Simulation summary

GFN1-xTB (tight binding) gives MoWS$_2$Se$_2$ (Pm, monoclinic) (-1.5% biaxial strain parallel to (001), zero out-of-plane strain) an electron effective mass of 0.70 m_0.
PET-OMAD-S (machine-learned potential) gives Cu$_3$CS (Pmmm, orthorhombic) a lowest zone-centre optic mode frequency (negative when imaginary) of 38.09 cm^-1.
GLLB-SC predicts that Al2AsSb (Pmn21) (-4.5% uniaxial strain along [010]) (remark: doubtful) has an electron effective mass of 0.33 m_0.
DFT (r2SCAN) predicts that the nickel hydride Ni$_2$H (R$\bar{3}$m, rhombohedral) (spin-unpolarized) has a calculated bandgap energy of 0.0 eV.
DFT (PBEsol) predicts that TiZrPbCaO$_6$ (Pm, monoclinic) (+1% (010) biaxial strain) has an atomic volume of 14 A^3/atom.
DFT (PBEsol) predicts that the silver bismuth oxide AgBiO$_2$ (P4mm, tetragonal) (pressure: 6 GPa) (remark: doubtful: the gap is so narrow that the bands may be crossed or inverted) has a calculated direct gap E$_g$,dir of 0.492 eV.
PBEsol+D3 gives Bi$_2$LuO$_4$Cl (P4/mmm, tetragonal) (-1.5% biaxial strain parallel to (001), zero out-of-plane strain) a strain-induced change in total energy of 6.965 meV/atom and an average in-plane normal stress (+ tensile, − compressive) of -4.619 GPa.
HSEsol predicts that ZrO$_2$ (zirconium dioxide) (Pbca, orthorhombic) has a calculated bandgap energy of 5.4 eV. Experiment gives ZrO2 (phase not stated) a band gap of 5.8 eV.
DFT (PBEsol) gives the barium strontium ruthenium oxide BaSrRu$_2$O$_6$ (Imm2, orthorhombic) (pressure: 20 GPa) a near-Fermi-level density of states (DOS, window half-width ≈ 0.2 eV) of 0.633 states/eV per atom, a spin polarization ratio near the Fermi energy of 6.11 % and a maximum spin magnetic moment on a single atom of 0.617 μ_B.
DFT (PBEsol) predicts that CoFeGeSi (P2$_1$, monoclinic) (remark: doubtful) has a near-Fermi-level density of states (DOS, window half-width ≈ 0.2 eV) of 0.422 states/eV per atom and a spin polarization ratio near the Fermi energy of -53.90 %.
DFT (PBE) gives RbCuTe (P4/nmm) (+1% biaxial strain in the (001) plane) an out-of-plane strain ε$_⊥$ for the (001) orientation of -1.022 %.
DFT (PBE) predicts that a two-dimensional (2D) nanosheet of InSbTe$_3$ has an average nearest-neighbor distance of 2.987 angstrom, a thickness between the outermost atoms of 7.289 angstrom, a cell parameter a of 4.272 angstrom, a b lattice parameter of 7.405 angstrom and a mean distance between the indium site and the 6 closest atoms of 3.054 angstrom.
GLLB-SC predicts that α-PbO2-type zinc fluoride has a calculated direct gap E$_g$,dir of 6.772 eV. Experiment gives ZnF2 (P42/mnm) a band gap of 7.0 eV.
SevenNet-0 (machine-learned potential) predicts that FeCo9 (P-6m2) has a bulk modulus of 111 GPa.
DFT-LDA predicts that InGaN2 (P3m1) has an atomic volume of 13 A^3/atom.
PET-MAD-S 1.6 (machine-learned potential) predicts that W$_2$N (ditungsten nitride) (I4$_1$/amd, tetragonal) has an atomic volume of 12 A^3/atom.
DFT (r2SCAN) predicts that the potassium lithium niobium oxide KLiNb$_2$O$_6$ (R3m, rhombohedral) (-0.8% (0001) biaxial strain) (remark: doubtful) has a hole effective mass (harmonic mean over directions) of 2.065 m_0.
PBE0@PBE gives ZrSi$_2$N$_4$ (P2$_1$/m, monoclinic) a calculated bandgap energy of 4.0 eV.
r²SCAN+rVV10 gives Nb$_3$TaZn$_2$Ge$_4$Sb$_2$ (I4mm, tetragonal) a near-Fermi-level density of states (DOS, window half-width ≈ 0.4 eV) of 0.540 states/eV per atom.
PET-OMAD-S (machine-learned potential) gives the cobalt indium antimonide Co$_2$InSb (C2/m, monoclinic) (-4.5% biaxial strain parallel to (100), zero out-of-plane strain) a strain-induced change in total energy of 71.02 meV/atom and an average in-plane normal stress (+ tensile, − compressive) of -17.63 GPa.
MACE-MPA-0 (machine-learned potential) gives the zirconium niobium hydride ZrNb$_2$H$_4$ (I4$_1$/a, tetragonal) a bulk modulus of 179 GPa.
DFT (r2SCAN) predicts that Pb2SnTiO6 (P4/mmm) has an atomic volume of 13 A^3/atom.
PET-OMat-S+D3(BJ) (machine-learned potential) predicts that ScOCl (scandium oxychloride) (P4/nmm, tetragonal) (remark: doubtful: it relaxed to a cell whose proportions differ from the given one's by over 8%) has a lowest zone-centre optic mode frequency (negative when imaginary) of 38.80 cm^-1.
DFT (PBEsol) gives MnTi2O4 (Fd-3m) (+1% uniaxial strain along [110]) a near-Fermi-level density of states (DOS, window half-width ≈ 0.4 eV) of 0.534 states/eV per atom, a spin polarization ratio near the Fermi energy of -31.46 %, a maximum spin magnetic moment on a single atom of 3.598 μ_B, a strain-induced change in total energy of 0.487 meV/atom and a uniaxial stress (tension positive) of 1.454 GPa.